According to rev-vdW-DF2, MoB (I41/amd) has a shortest B-B distance of 1.868 Å, a shortest B-Mo distance of 2.317 Å and a shortest Mo-Mo distance of 2.846 Å. According to r2SCAN meta-GGA, Pt (Fm-3m) (in shear on (001) along [110], other stresses relaxed) (remark: a lower, probably false magnetic state was set aside; past the first instability in r2SCAN) has a strain normal to the plane (at 17.5% shear strain) of 6.7 %.